DFT results

[r2SCAN ΔSCF] amorphous Ga-Zn oxide (Ga:Zn = 1:1), nearest metal to an H on metal at interstitial H (charge -1) (remark: not checked against measurements; a learned potential made the glass; some sites aren't minima in HSE06; some sites include a lasting rearrangement of the glass; most sites probably have a lower form): scatter (1σ) of the core-level Zn 2p binding-energy shift (over 25 sites where that is Zn) = 0.30 eV
[HSE06 on r2SCAN geometries] GaAs (F-43m), Fe on Ga's site at the Ga core of the perfect 60° dislocation, Burgers vector 1/2⟨110⟩, line along ⟨110⟩, glide plane (111), core structure: glide set, with a 5/7 ring and a single period, one defect per 16.0 Å of line (remark: the same calculation in r2SCAN missed its lab check in Si; includes the potential of a charged line, which depends on the cell): binding energy to the dislocation (positive if they attract, Fermi level 0.17 eV above the valence band) = 0.53 eV, binding energy to the dislocation (positive if they attract, Fermi level 1.08 eV above the valence band) = 0.53 eV
[r2SCAN+rVV10] low-cristobalite SiO2(101) carrying 4.9 single (Q³) SiOH groups per 100 Å², reaction O-Sn(tBu)(NMe2)2* + NH3 → O-Sn(tBu)(NH2)(NMe2)* + HNMe2 (co-reactant's ligand exchange; following O-H* + Sn(tBu)(NMe2)3 → O-Sn(tBu)(NMe2)2* + HNMe2; the grafted Sn is bonded to one O of the surface), 1.63 nm² supercell (remark: this method missed its lab check on barriers; a lower path may exist): activation barrier (from the adsorbed state) = 0.76 eV, transition-state energy (relative to the separated reactants) = 0.09 eV, reverse barrier (from the adsorbed products) = 0.55 eV
[HSE06 on r2SCAN geometries] non-crystalline In–Ga–Zn oxide with [In]:[Ga]:[Zn] = 1:4:1, O atom (bonded to 1 In and 2 Ga; 3.93 Å from the defect) at an O vacancy (charge 0; the missing O was bonded to 1 In and 2 Ga; nearest metals Ga at 1.8 Å, In at 1.8 Å, Ga at 2.6 Å, Ga at 3.3 Å and Ga at 3.3 Å) (remark: such values missed their lab check; a learned potential made the glass): quadrupole coupling C_Q of ¹⁷O = 6.32 MHz
[optB88-vdW//rev-vdW-DF2] the reaction Cu(Me-amd)* → Cu* + Me-amd* on Al-terminated θ-CuAl2(001) precovered with 2.2 Me-amd per nm², 1.83 nm² cell, Me-amd: N,N'-dimethylacetamidinate (remark: the same calculation in rev-vdW-DF2 missed its lab check on clean surfaces' barriers; the layer has a lower arrangement that the search missed; the saddle has no imaginary mode on a rigid slab; the surface itself rearranges; any barrier to entering the layer is left out): energy of the transition state relative to the gas-phase reactant = -4.39 eV
[HSE06-D3(BJ)//r2SCAN+rVV10] clean Si(001)-2×1, strained by −1.5% in its plane, neutral As atom on Si's site, 2.29 nm² supercell (remark: a carrier lies partly on the slab's underside; its electronic state is in doubt; its k-points omit Γ, so the gap may be too wide): calculated gap of the thin slab with its surface states (with As in the third atomic layer (between the dimer rows)) = 0.19 eV, highest occupied level of the slab (with As in the third atomic layer (between the dimer rows), relative to vacuum) = -4.68 eV, lowest unoccupied level of the slab (with As in the third atomic layer (between the dimer rows), relative to vacuum) = -4.50 eV, calculated gap of the thin slab with its surface states (with As in the third atomic layer (under a dimer row)) = 0.31 eV, highest occupied level of the slab (with As in the third atomic layer (under a dimer row), relative to vacuum) = -4.79 eV, lowest unoccupied level of the slab (with As in the third atomic layer (under a dimer row), relative to vacuum) = -4.48 eV
[r2SCAN molecular dynamics] Cu(111) without adsorbates, one impact of a neutral 35 eV Ar atom, normal incidence, aimed 0.1 Å from the center of the widest gap in the top layer, impact parameters 1.36 and 1.47 Å to two top-layer Cu atoms, slab temperature 0 K, depth measured from the topmost host atom (negative above it) (remark: one trajectory, not a mean): kinetic energy of the slab (at 27.8 fs) = 4.05 eV, kinetic energy of the slab (at 41.2 fs) = 18.92 eV, kinetic energy of the slab (at 113.6 fs) = 9.37 eV, kinetic energy of the slab (at 158.6 fs) = 8.18 eV, kinetic energy of the slab (at 197.5 fs) = 8.67 eV, kinetic energy of the slab (at 235.5 fs) = 6.93 eV
[DFT (r2SCAN)] non-crystalline In–Ga–Zn oxide with [In]:[Ga]:[Zn] = 2:1:3, H on metal at an O vacancy holding one H (charge +1) (remark: such values missed their lab check, which had only other elements; a learned potential made the glass; some sites include a lasting rearrangement of the glass): size of the quadrupole coupling C_Q of ²H (mean over 21 sites) = 0.051 MHz, size of the quadrupole coupling C_Q of ²H (lowest of 21 sites) = 0.033 MHz, size of the quadrupole coupling C_Q of ²H (highest of 21 sites) = 0.087 MHz, scatter (1σ) of the size of the quadrupole coupling C_Q of ²H (over 21 sites) = 0.014 MHz, size of the quadrupole coupling C_Q of ²H (mean over the 3 sites where it's bonded to 1 Ga and 1 Zn) = 0.068 MHz, size of the quadrupole coupling C_Q of ²H (mean over the 6 sites where it's bonded to 2 In) = 0.044 MHz